DFT results

trigonal CsTlZn2Sb2 (space group P-3m1) | LDA | mh* (harmonic average over directions): 0.327 m₀
tetragonal KCl2F (space group P4/mmm) | HSE06 | mh* (harmonic average over directions): 2.340 m₀
TlHgInBr5Cl (space group P1) | LDA (remark: doubtful: it relaxed to a cell whose proportions differ from the given one's by over 8%) | mh* (harmonic average over directions): 1.031 m₀ | ΔH_mix relative to TlHgInCl6 (P312) and TlHgInBr6 (P312): -3.090 meV atom⁻¹
Ra2TlTaO6 (space group Fm-3m) | PBEsol (remark: doubtful) | mh* (harmonic average over directions): 0.741 m₀